Computed values

Compound  Space group  System  Method  Remark  Result  expt.
Al3MoSc4  I4/mmm  -  HSE06  -  electronic density of states near the Fermi level (within about 0.2 eV) 0.305 states/eV per atom  -
AgBiS  Pnma  -  LAK  doubtful: it includes the strain energy of another functional's geometry  E_form -0.17 eV/atom  -
rhombohedral bismuth  R-3m  biaxial ε∥ = -1.6%, (11-20) plane  HSE12  -  calculated bandgap 0.00 eV  unstrained Bi (R-3m): smallest direct gap 0.01 eV (0 K, L-point gap of a semimetal, indirect band overlap)
Al5GaP6  P-4m2  -  PET-OMat-S (machine-learned potential)  -  cell volume per atom 20.9 Å³/atom  -